Within GGA-PBEsol, orthorhombic HfTiNb₈ (space group Cmmm) (biaxially strained by +4.5% in the (010) plane, cell otherwise fixed) is found to have a D(E) averaged from about 0.2 eV below to about 0.2 eV above EF of 1.638 states/eV per atom, a ΔE vs. the undeformed cell of 66.68 meV per atom and a mean in-plane stress (negative in compression) of 12.14 GPa.
Within LDA (VWN), orthorhombic Pt₂CuZn (space group Pmm2) is found to have a D(E) averaged from about 0.2 eV below to about 0.2 eV above EF of 0.423 states/eV per atom and a ⟨vF⟩ of 6.247 10⁵ m/s.
Within PBEsol+SOC, cubic LiNbCu₄ (space group F-43m) is found to have a D(E) averaged from about 0.2 eV below to about 0.2 eV above EF of 0.684 states/eV per atom.
Within r²SCAN+SOC, orthorhombic TaNb₄Mo (space group Cmmm) (uniaxial [100] strain of -2%) is found to have a D(E) averaged from about 0.2 eV below to about 0.2 eV above EF of 1.156 states/eV per atom.